First-principles data

[r²SCAN+rVV10//rev-vdW-DF2] the reaction NHNH* → NHN* + H* on Ir(111) (remark: not checked against measurements): reaction energy relative to isolated adsorbed species, without coadsorbate interactions = -0.12 eV
[PBE0-D3(BJ) on r²SCAN+rVV10 geometries] non-crystalline Y2Si2O7, reaction Y-O + HF → Y-F + H-O of one molecule with one Y-O bond, at one 2.26 Å bond picked for a low transition state and for a low product, with the attacked Y bonded to 8 O, and the leaving O to 1 Si and 2 Y at angles of 98° and 141° to the bond (remark: the same calculation in r2SCAN+rVV10 missed its lab check on reaction energies; a learned potential made the glass; other bonds change too; the search is unsure in glasses with a metal; the molecule falls apart with no barrier; the attacked bond doesn't fully break): reaction energy ΔE referenced to the isolated molecule and the bare glass, negative if favorable = -2.23 eV
[r²SCAN+rVV10] amorphous WO3 with an OH density of 4.1 nm⁻², as a model of native W oxide, reaction Mo(CO)6 → Mo(CO)5* + CO, 1.46 nm² cell (remark: not checked against measurements; one patch of a glass that a learned potential made): ΔEr for forming the adsorbed products from the non-interacting reactants = 0.25 eV, net reaction energy with reactants and products at infinite separation = 0.51 eV, gaseous product desorption energy = 0.26 eV
[r²SCAN+rVV10] NH2/NH-terminated amorphous Si3N4 (4.3 NH2/nm², 4.3 NH/nm²), reaction N-[C3H7Cl2Si]* + Hf(NMe2)4 → N-Hf(NMe2)3* + [C3H7Cl2Si]NMe2 (Hf(NMe2)4 = tetrakis(dimethylamido)hafnium) at a full inhibitor layer of trichloro(propyl)silane (bound by Si(nPr)Cl3 + H* → SiC3H7Cl2* + HCl; 2.6 per nm²), less one molecule per cell,, 1.16 nm² cell (remark: not checked against measurements; its edge-sharing tetrahedra may be unusually reactive; one patch of a glass that a learned potential made; the slab has a lower form): ΔEr for forming the adsorbed products from the non-interacting reactants = -0.50 eV
[r²SCAN+rVV10//rev-vdW-DF2] dissociation of adsorbed C2H5 into C2H4* and H* on Al-terminated Al3Ti(110) (remark: not checked against measurements): reaction energy relative to isolated adsorbed species, without coadsorbate interactions = 0.55 eV
[r²SCAN+rVV10] otherwise clean Ge(001)-2×1, with one Sn atom as the first atom's partner in its dimer, reaction Cl* + H* → HCl(g) (recombinative desorption) at neighbouring atoms of two dimers in one row (Ge-Cl and Ge-H), 2.56 nm² cell (remark: not checked against measurements): reaction energy to the separated products = 1.82 eV, reaction energy with products still adsorbed = 1.41 eV, ΔE_des of the gaseous product = 0.41 eV
[RPBE//rev-vdW-DF2] reaction Ti(CH3)2Cp2* → Ti(CH2)(CH3)Cp2* + H* on Si-terminated C49-TiSi2(021) (axes a < c < b) (remark: this method puts whole depositions too far uphill): reaction energy relative to isolated adsorbed species, without coadsorbate interactions = -0.16 eV
[HSE06-D3(BJ)//r²SCAN+rVV10] clean Si(001)-2×1, strained by −1.5% in its plane, reaction Ge (second layer) + Si (top layer) → Ge (top layer) + Si (second layer) (direct exchange between the top two layers; the two bonded atoms swap places directly, with no adatom or vacancy to help), 2.29 nm² cell (remark: not checked against measurements; a bare dimer is flat rather than buckled in some state; its electronic state is in doubt): net energy change on reaction, ΔE = -0.19 eV, ΔEr to the product at the lowest-energy site found = -0.34 eV
[optB88-vdW//rev-vdW-DF2] decomposition of adsorbed MoOBr4 to adsorbed MoBr4 and adsorbed O on the silicon-terminated (10-11) face of hexagonal MoSi2 (remark: this method puts whole depositions too far uphill; the surface itself rearranges): reaction energy relative to isolated adsorbed species, without coadsorbate interactions = -0.53 eV
[HSE06-D3(BJ)//r²SCAN+rVV10] amorphous InGaZnO4 with 6.9 OH/nm², reaction O-H* + HfCl4 → O-HfCl3* + HCl, 1.16 nm² cell (remark: not checked against measurements; one patch of a glass that a learned potential made; the slab has a lower form): ΔEr for forming the adsorbed products from the non-interacting reactants = -2.01 eV, net reaction energy with reactants and products at infinite separation = -1.51 eV, gaseous product desorption energy = 0.50 eV
[rev-vdW-DF2 on r²SCAN+rVV10 geometries] non-crystalline MgAl2O4, reaction Mg-O + H2O → Mg-OH + H-O of one molecule with one Mg-O bond, at one 1.97 Å bond picked for a low transition state, with the attacked Mg bonded to 5 O, and the leaving O to 1 Al and 2 Mg at angles of 94° and 137° to the bond (remark: the same calculation in r2SCAN+rVV10 missed its lab check on reaction energies; a learned potential made the glass; other bonds change too; the search is unsure in glasses with a metal; the molecule falls apart with no barrier; the attacked bond doesn't fully break): reaction energy ΔE referenced to the isolated molecule and the bare glass, negative if favorable = -0.23 eV
[rev-vdW-DF2] dissociation of adsorbed CHCHCC into CHCCC* and H* on Al-terminated Al3Ta(110) (remark: not checked against measurements): reaction energy relative to isolated adsorbed species, without coadsorbate interactions = 1.33 eV
[optB88-vdW//r²SCAN+rVV10] bare Mo(110), reaction MoO2Cl2 → MoO2Cl* + Cl* at a full inhibitor layer of (diethylamino)trimethylsilane (bound by SiMe3(NEt2) → C4H10N* + SiC3H9*; 1.3 per nm²), 1.54 nm² cell (remark: not checked against measurements; the inhibitors move aside, over an unknown barrier): ΔEr for forming the adsorbed products from the non-interacting reactants = -3.99 eV
[RPBE//rev-vdW-DF2] elementary step Al(N(CH3)2)3* + IrCl(CO)3* → Al(N(CH3)2)3Cl* + Ir(CO)3* on IrAl(110) with mixed Al/Ir termination (remark: this method puts whole depositions too far uphill): reaction energy relative to isolated adsorbed species, without coadsorbate interactions = -0.25 eV
[rev-vdW-DF2] the reaction SiClCH3* → SiCH3* + Cl* on Si-terminated MnP-type RhSi(011) (axes b < a < c) (remark: not checked against measurements): reaction energy relative to isolated adsorbed species, without coadsorbate interactions = -0.01 eV
[optB88-vdW//rev-vdW-DF2] CH3CH* → CH3* + CH* on Al/Ni-terminated NiAl(110) (remark: not checked against measurements): reaction energy relative to isolated adsorbed species, without coadsorbate interactions = 0.09 eV
[HSE06-D3(BJ)//r²SCAN+rVV10] amorphous SiO2 with 4.1 OH per nm², reaction [C11H19O2]* + RuO4 → [C11H19O2]O2RuO2* at a full inhibitor layer of 2,2,6,6-tetramethyl-3,5-heptanedione (enol) (bound by Hthd + OH* → C11H19O2* + H2O; 1.4 per nm²), less one molecule per cell,, 1.45 nm² cell (remark: not checked against measurements; one patch of a glass that a learned potential made; other bonds change too; the slab has a lower form): ΔEr for forming the adsorbed products from the non-interacting reactants = -2.18 eV
[optB88-vdW//r²SCAN+rVV10] clean tungsten (110) surface, reaction Si2Cl6 → Si2Cl5* + Cl* at a full inhibitor layer of (dimethylamino)trimethylsilane (bound by SiMe3(NMe2) → SiC5H14N* + ½ H2; 2.0 per nm²), 1.48 nm² cell (remark: not checked against measurements; other bonds change too; the inhibitors move aside, over an unknown barrier): ΔEr for forming the adsorbed products from the non-interacting reactants = -3.18 eV
[r²SCAN+rVV10//rev-vdW-DF2] the reaction HF* + O* → OH* + F* on Al-terminated θ-CuAl2(001) (remark: not checked against measurements): reaction energy relative to isolated adsorbed species, without coadsorbate interactions = -1.06 eV
[rev-vdW-DF2] the reaction acac* → CH3C(O)CHC(CH2)O* + H* on Ni/Si-terminated NiSi(111), acac: acetylacetonate (remark: not checked against measurements): reaction energy relative to isolated adsorbed species, without coadsorbate interactions = -0.23 eV
[r²SCAN+rVV10//rev-vdW-DF2] dissociation of adsorbed SiCl4 into SiCl3* and Cl* on Si-terminated TaSi2(10-12) (remark: not checked against measurements): reaction energy relative to isolated adsorbed species, without coadsorbate interactions = -1.07 eV
[rev-vdW-DF2//r²SCAN+rVV10] α-Al2O3(0001) slab with a fluorinated surface holding 15.3 F per nm², ligand transfer F* + Zn(CH3)2 → CH3* + ZnF(CH3), which hands CH3 to a top Al atom (originally bonded to 3 O and 3 F), 1.37 nm² cell (remark: not checked against measurements; a surface atom is also pulled from its site): energy of the adsorbed products relative to the separated reactants, before desorption = 1.14 eV
[RPBE//rev-vdW-DF2] reaction SiH2Cl* → SiH2* + Cl* on Si-terminated ZrSi2(021) (axes c < a < b) (remark: not checked against measurements): reaction energy relative to isolated adsorbed species, without coadsorbate interactions = -0.41 eV
[RPBE//rev-vdW-DF2] reaction CH2CHCHO* + O* → CH2CHCO* + OH* on the Ru(0001) surface (remark: not checked against measurements): reaction energy relative to isolated adsorbed species, without coadsorbate interactions = 0.38 eV
[optB88-vdW//rev-vdW-DF2] Langmuir–Hinshelwood step RuF5* + SiI3* → RuF4* + SiFI3* on the mixed Ru–Si termination of RuSi(110) (structure type CsCl) (remark: this method puts whole depositions too far uphill): reaction energy relative to isolated adsorbed species, without coadsorbate interactions = 0.25 eV
[r²SCAN on r²SCAN+rVV10 geometries] SiBCN (amorphous, 8 at% H, model formula Si28B24N54C8H10), reaction Si-N + H2O → Si-OH + H-N of one molecule with one Si-N bond, at one 1.86 Å bond picked for a low transition state, with the attacked Si bonded to 3 N and 1 C, and the leaving N to 3 Si at angles of 107° and 119° to the bond (remark: the same calculation in r2SCAN+rVV10 missed its lab check on reaction energies; the glass is a bond-switching model; this glass's gap and easiest reactions may be those of defects): reaction energy ΔE referenced to the isolated molecule and the bare glass, negative if favorable = -1.66 eV
[RPBE//rev-vdW-DF2] the reaction AlH3F* + TiF3* → TiHF3* + AlH2F* on Al-terminated γ-TiAl(110) (remark: this method puts whole depositions too far uphill; a bond is so stretched that an adsorbate may be little more than its pieces; may include the slab's own magnetism): reaction energy relative to isolated adsorbed species, without coadsorbate interactions = -0.27 eV
[optB88-vdW//rev-vdW-DF2] reaction SiICH3(a) → SiCH3(a) + I(a) on PtSi(011), Si termination, b < a < c axis convention (remark: not checked against measurements): reaction energy relative to isolated adsorbed species, without coadsorbate interactions = -0.42 eV
[HSE06-D3(BJ)//r²SCAN+rVV10] amorphous Ta2O5 with 4.7 OH/nm², reaction O-H* + Ru(EtCp)(NC4H4) → O-Ru(NC4H4)* + EtCpH (Ru(EtCp)(NC4H4) = (ethylcyclopentadienyl)(pyrrolyl)ruthenium), 1.27 nm² cell (remark: not checked against measurements; one patch of a glass that a learned potential made; the slab has a lower form): ΔEr for forming the adsorbed products from the non-interacting reactants = -0.33 eV, net reaction energy with reactants and products at infinite separation = 1.16 eV, gaseous product desorption energy = 1.49 eV
[r²SCAN+rVV10//rev-vdW-DF2] dissociation of adsorbed CH3CHCH2 into adsorbed CH3CHCH and H on the N/Ti-terminated TiN(100) surface (remark: not checked against measurements): reaction energy relative to isolated adsorbed species, without coadsorbate interactions = 0.85 eV
[rev-vdW-DF2] surface reaction SiH3N(CH3)2(a) → N(CH3)2(a) + SiH3(a) over Si-terminated IrSi(011) (axes b < a < c) (remark: not checked against measurements; a pose with a barely broken bond is lower): reaction energy relative to isolated adsorbed species, without coadsorbate interactions = -0.81 eV
[ωB97M-V//r²SCAN+rVV10] amorphous HfO2 with 6.7 OH/nm², reaction HfCl4 → HfCl3* + Cl* at a full inhibitor layer of butylphosphonic acid (bound by BuPO3H2 + OH* → PC4H10O3* + H2O; 3.3 per nm²), less one molecule per cell,, 1.19 nm² cell (remark: not checked against measurements; one patch of a glass that a learned potential made): ΔEr for forming the adsorbed products from the non-interacting reactants = -2.01 eV